## clean tungsten (110) versus OH-terminated amorphous SiO₂ (4.1 OH/nm²), initial uptake of TaCl5 after the inhibitor aniline (100 Pa; a layer with a one-molecule gap in each cell wherever it stays), under 10 Pa of precursor
transition-state theory on optB88-vdW//r²SCAN+rVV10 (no better than guessing on published processes) results
remark: r2SCAN+rVV10 missed its lab check on sticking probabilities; first steps on ideal surfaces, not a film's selectivity; one patch of a glass that a learned potential made; the slab has a lower form; this approach missed its lab check on selectivity; uptake on W(110) may be too high
decadic logarithm of the uptake rate ratio r(W(110))/r(SiO₂) at 250 °C: 0.0
decadic logarithm of the uptake rate ratio r(W(110))/r(SiO₂) at 400 °C: 0.1
decadic logarithm of the uptake rate ratio r(W(110))/r(SiO₂) at 550 °C: 0.2